Simulation summary

tetragonal WSi2 in I4/mmm; optB88-vdW; density of electronic states g(E) within roughly 0.2 eV on either side of the Fermi level: 0.084 states/eV per atom
LuVS₆ in Pm, two-dimensional crystal, 1 ML; vdW-DF-C09; density of electronic states g(E) within roughly 0.2 eV on either side of the Fermi level: 0.286 states/eV per atom
TaSiC₂(11-20) in R3m, 4.8 Å thick film; DFT (LDA); density of electronic states g(E) within roughly 0.2 eV on either side of the Fermi level: 0.317 states/eV per atom
PdPtSbI in P3m1, (11-20) surface, 4.2 Å film; r2SCAN+SOC; density of electronic states g(E) within roughly 0.2 eV on either side of the Fermi level: 0.618 states/eV per atom
Ti4Al2CN in P-3m1, (11-20) surface, 6.1 Å film; DFT-PBE; density of electronic states g(E) within roughly 0.2 eV on either side of the Fermi level: 0.680 states/eV per atom
C16 Al₂Cu(100), 6.0 Å thick film; DFT (r2SCAN) (remark: doubtful); density of electronic states g(E) within roughly 0.2 eV on either side of the Fermi level: 0.440 states/eV per atom
VPtSi(110) in F-43m, 8.2 Å thick film; DFT-PBE; density of electronic states g(E) within roughly 0.2 eV on either side of the Fermi level: 0.733 states/eV per atom; spin polarization around the Fermi energy: 34.50 %; maximum local spin moment: 1.809 μ_B
CoAgAl₄(11-20) in R-3m, 4.1 Å thick film; AM05 (remark: doubtful); density of electronic states g(E) within roughly 0.2 eV on either side of the Fermi level: 0.500 states/eV per atom
Heusler LiAg₂Sn; DFT-PBEsol; density of electronic states g(E) within roughly 0.2 eV on either side of the Fermi level: 0.226 states/eV per atom; average Fermi velocity: 12.25 10⁵ m/s
ordered W₀.₅Mo₀.₅(100) in Cmmm, 4.7 Å thick film; DFT-PBEsol; density of electronic states g(E) within roughly 0.2 eV on either side of the Fermi level: 1.980 states/eV per atom
orthorhombic dicobalt silicide(010), 5.6 Å thick film; DFT-PBE; density of electronic states g(E) within roughly 0.2 eV on either side of the Fermi level: 1.020 states/eV per atom; spin polarization around the Fermi energy: -45.90 %; maximum local spin moment: 1.193 μ_B
VNbO₄(110) in I4₁md, 9.4 Å thick film; DFT-PBEsol; density of electronic states g(E) within roughly 0.2 eV on either side of the Fermi level: 0.426 states/eV per atom; spin polarization around the Fermi energy: 88.95 %; maximum local spin moment: 1.318 μ_B
IrNiGe₂(100) in Pmn2₁, 7.3 Å thick film; DFT-PBE; density of electronic states g(E) within roughly 0.2 eV on either side of the Fermi level: 0.602 states/eV per atom
hcp titanium(11-20), 7.2 Å thick film; DFT-PBE (remark: doubtful); density of electronic states g(E) within roughly 0.2 eV on either side of the Fermi level: 1.055 states/eV per atom
WMoC(11-20) in P3m1, 4.6 Å thick film; DFT-PBE; density of electronic states g(E) within roughly 0.2 eV on either side of the Fermi level: 0.883 states/eV per atom
monoclinic cobalt monogermanide(100) in C2/m, 11.4 Å thick film; DFT-PBEsol; density of electronic states g(E) within roughly 0.2 eV on either side of the Fermi level: 0.728 states/eV per atom
HfTaNbC₃(010) in Imm2, 6.7 Å thick film; DFT (r2SCAN); density of electronic states g(E) within roughly 0.2 eV on either side of the Fermi level: 0.237 states/eV per atom
HfWO₄(101) in P4/mmm, 11.5 Å thick film; DFT (LDA); density of electronic states g(E) within roughly 0.2 eV on either side of the Fermi level: 0.571 states/eV per atom
La₃Pb₇ in Cmmm; DFT-PBE; density of electronic states g(E) within roughly 0.2 eV on either side of the Fermi level: 0.507 states/eV per atom
hcp lanthanum(0001) in P6₃/mmc, 8.9 Å thick film; DFT-PBEsol; density of electronic states g(E) within roughly 0.2 eV on either side of the Fermi level: 2.366 states/eV per atom
Bi, (11-20) film, about 12 Å thick; DFT-PBE (remark: doubtful); density of electronic states g(E) within roughly 0.2 eV on either side of the Fermi level: 0.133 states/eV per atom
Mg₃Au, (0001) slab, ca. 8 Å thick, outermost magnesium exchanged for mercury; LDA+SOC; density of electronic states g(E) within roughly 0.2 eV on either side of the Fermi level: 0.399 states/eV per atom
ordered W₀.₅Mo₀.₅N in Pnnm; PBE+rVV10L; density of electronic states g(E) within roughly 0.2 eV on either side of the Fermi level: 0.416 states/eV per atom
SnSiTe in P4/nmm, sheet, 1 layer; r2SCAN+rVV10; density of electronic states g(E) within roughly 0.2 eV on either side of the Fermi level: 0.400 states/eV per atom